Calculated properties

vapor-phase conversion of Zn(C2H5)2 and OH into Zn(C2H4)(C2H5) and H2O by an abstraction mechanism by PBE0-D3(BJ)//ωB97X-D3(BJ) (remark: the same calculation in ωB97M-V missed its lab check on activation energies) → activation enthalpy at 298 K (from separated reactants, doublet path) -102.6 kJ/mol
free-standing hexagonal BN monolayer with one B atom replaced by Zn by rev-vdW-DF2 (remark: the conduction band edge is a weakly bound state; such values missed their lab check) → transition level below conduction band (+1/0) 4.82 eV, transition level below conduction band (0/-1) 2.98 eV
gas-phase dissociative ionization e⁻ + (CH2SiCl2)2 → C2H4Cl3Si2⁺ (SMILES Cl[Si]1C[Si](Cl)(Cl)C1) (rearranged) + Cl + 2 e⁻, parent molecule: 1,1,3,3-tetrachloro-1,3-disilacyclobutane by CCSD(T)//ωB97X-D3(BJ) (remark: not checked against measurements) → thermochemical threshold energy at 0 K 11.95 eV
electron-induced loss of a singly charged bromine cation from gas-phase WClBr leaving neutral WCl and 2 free electrons by PBE0-D3(BJ)//ωB97X-D3(BJ) (remark: not checked against measurements; a ground state's spin is unsure) → thermochemical threshold energy at 0 K 15.64 eV
reaction of [TaO(OH)3(H2O)2] with C3H4O4 in water to give [Ta(C3H2O4)(OH)3(H2O)] and 2 H2O, ligand, in any protonation state: malonate by DLPNO-CCSD(T)/CBS//B3LYP-D4 plus ωB97M-V/SMD solvation with no outer waters (remark: not checked against measurements, and ωB97M-V/SMD's mean absolute error on binding constants is 8.1 log units) → log10 of the equilibrium constant at 25 °C 5.3
adsorbed F atom (F_ad) on free-standing monolayer 1T-SnS2 by rev-vdW-DF2 (remark: the same atoms are lower as another defect; not checked against measurements) → formation energy when neutral (from F2 gas) -0.78 eV
amorphous In-Ga-Zn oxide (In:Ga:Zn = 3:1:2), H atom (neighbours In at 1.78 Å (which has 5 O), Zn at 1.82 Å (4 O); nearest O at 2.46 and 2.46 Å) at interstitial H (charge -1; as H on metal; nearest metals In at 1.8 Å, Zn at 1.8 Å, In at 2.8 Å, Zn at 2.8 Å and Zn at 3.0 Å) by DFT (r2SCAN) (remark: such values missed their lab check, which had only other elements; a learned potential made the glass; usually not the lowest form at this charge; includes a lasting rearrangement of the glass) → quadrupole coupling C_Q of ²H 0.061 MHz, field-gradient asymmetry η 0.22
polar Pca2₁ phase of HfO2 with 6.25 cat.% Gd and compensating vacancies on 1.56% of O sites, (001) layer biaxially strained by +2%, one Hf30Gd2O63 quasirandom cell, no configurational averaging by HSE06 on r²SCAN+rVV10 geometries (remark: not checked against measurements; 4f levels left out) → calculated band gap (counting any defect levels) 4.9 eV
α-cristobalite SiO2 (101) with silanol number αOH = 4.9 nm⁻² (single silanols), C atom (in a molecule with no bond to the surface; bonded to H, C and N; one of 2 alike) of intact adsorbed imidazole, coverage 0.61 × 10¹⁴ cm⁻² by HSE06 ΔSCF on r²SCAN+rVV10 geometries (remark: not checked against measurements) → core-level C 1s binding-energy shift (relative to C bonded to H, C and N in gaseous imidazole, 1.37 and 1.37 Å from its heavy neighbours) -0.06 eV
gas-phase reaction ZnEt2(thf) → ZnEt2 + THF, thf: tetrahydrofuran by ωB97M-V//PBE0-D3(BJ) in PySCF (remark: not checked against measurements) → bond dissociation enthalpy at 298 K 35.3 kJ/mol
model Ru native oxide: disordered RuO2 overlayer on Ru(0001), 3.8 OH per nm², reaction O-H* + Ru(EtCp)2 → O-Ru(EtCp)* + EtCpH (Ru(EtCp)2 = bis(ethylcyclopentadienyl)ruthenium) at a full inhibitor layer of (dimethylamino)trimethylsilane (bound by SiMe3(NMe2) + H* → SiC3H9* + C2H7N; 2.5 per nm²), supercell area of 1.57 nm² by r²SCAN+rVV10 (remark: not checked against measurements; a lower path may exist; a surface atom is drawn up, over an unknown barrier; an unconfirmed saddle; one patch of a glass that a learned potential made) → transition-state energy (relative to the separated reactants) 2.72 eV, activation barrier (from the adsorbed state) 3.43 eV, shift of the transition-state energy by the inhibitor (inhibited less uninhibited surface, each at its best site) 2.44 eV
Si0.5Ge0.5(100)-2×1 with 1 ML of H (one on every dimer atom), O atom (in ClMoO2; bonded to Mo; one of 2 alike) of the adsorbed product of the step Si-H* + MoO2Cl2 → Si-MoO2Cl* + HCl, coverage 0.82 × 10¹⁴ cm⁻² by r²SCAN on r²SCAN+rVV10 geometries (remark: one random arrangement of the alloy; the product may have lower forms) → Bader charge of O (ground state) -0.82 e
butane adsorbed on hydroxylated α-Al2O3(0001), with 15.3 bridging OH per nm², adsorbed as the whole molecule, 0.73 per square nanometre by r²SCAN+rVV10 → deformation energy of the surface 0.00 eV, deformation energy of the adsorbate 0.01 eV, interaction energy of the deformed adsorbate and surface -0.43 eV, nonlocal dispersion term of the adsorption energy -0.27 eV
single silver adatom on a bare GaN(10-10) surface by DFT-PBEsol (remark: the same calculation in r2SCAN+rVV10 missed its lab check on metal adatoms) → adsorption energy from the free atom (negative if bound) -1.547 eV
the gas-phase ligand exchange SiH3N(CH3)2 + Al(CH3)3 → SiH3CH3 + Al(N(CH3)2)(CH3)2 by r²SCAN-D4//ωB97X-D3(BJ) (remark: not checked against measurements) → activation enthalpy at 298 K (from separated reactants, singlet path) -2.3 kJ/mol
F⁻-mediated splitting of Ge(SiH3)(OH)2-SiH3 (SiGe model cluster) at its Ge–Si bond under aqueous conditions, plus 6 explicit H2O, etchant conc. 1 M, proceeding associatively on a path other than the lowest found by PBE0-D3(BJ)/SMD//B3LYP-D4 (remark: this method missed its lab check; rough, as a constrained structure stands in for a saddle; ωB97M-V's barriers for Ge and SiGe are far above those from measured etch rates) → Gibbs energy barrier at 25 °C (largest rise from the reactants or any minimum reached first) 123.9 kJ/mol
gaseous tetrakis(tert-butoxo)zirconium (Zr(OtBu)4), C atom (bonded to 3 H and C; one of 12 alike), molecule in vacuo by RPBE ΔSCF on r²SCAN+rVV10 geometries (remark: its lab check passed, but lacked some of these elements) → core-level C 1s binding energy (from the vacuum level, calibrated to one measured line) 289.97 eV, core-level C 1s binding-energy shift (relative to C bonded to 4 H in gaseous CH4) -0.87 eV
gas-phase dissociation GaMe2(NHtBu)⁻ → GaMe2 + NHtBu⁻ by ωB97M-V//ωB97X-D3(BJ) (remark: not checked against measurements; the ion is at best metastable) → dissociation energy at 0 K 2.71 eV
the aqueous cleavage of the Si-O bond of SiF2-O in the ring SiF2O(SiH2O)2 (a cluster model of strained SiO2) by HF2⁻, 3 further explicit waters, etchant at 1 mol/L, associative path by PBE0-D3(BJ)/SMD//B3LYP-D4 (remark: this method missed its lab check) → Gibbs energy of the third intermediate relative to the separated reactants (adduct, 25 °C) 17.2 kJ/mol, Gibbs energy of the fourth transition state relative to the separated reactants (Si-O breaks and H transfer, 25 °C) 21.5 kJ/mol, Gibbs energy of the product complex relative to the separated reactants (25 °C) -28.6 kJ/mol
TiSi2 [Cmcm], slip by [10-1] on (010), between atomic planes 1.58 Å apart, axes a < c < b by LDA on r²SCAN geometries (remark: not checked against measurements) → unstable stacking fault energy (relaxed only along the normal) 1898 mJ/m²
5-atom gold cluster on the (111) surface of copper, adsorption only, no surface reaction by RPBE (remark: the same calculation in r2SCAN+rVV10 missed its lab check; a larger cell may hold a lower, longer shape) → energy of the heaped or upright form less the flat-lying form 0.28 eV
Ga-Zn-O in the amorphous phase (Ga:Zn at. ratio 1:2), O atom (bonded to 2 Ga and 2 Zn; 3.09 Å from the defect) at an O vacancy holding one H (charge +1; as H on metal; the missing O was bonded to 2 Ga and 1 Zn; nearest metals Ga at 1.8 Å, Zn at 1.9 Å, Zn at 2.5 Å, Ga at 3.2 Å and Zn at 3.6 Å) by HSE06 on r²SCAN geometries (remark: such values missed their lab check; a learned potential made the glass; includes a lasting rearrangement of the glass) → quadrupole coupling C_Q of ¹⁷O 1.67 MHz
m-zirconium dioxide, Ag interstitial defect (Ag_i) by hybrid DFT (HSE06) (remark: a further charge may be stable; a lower state may be missing; this method missed its lab check) → highest stable charge 3 e, lowest stable charge -1 e
monoclinic hafnia, Cu interstitial defect (Cu_i), net magnetization 1 μB (q = +2), 0 μB (q = +1) by DFT (r2SCAN) (remark: this method missed its lab check) → transition level above valence band (+2/+1) 1.69 eV, transition level below conduction band (+2/+1) 2.89 eV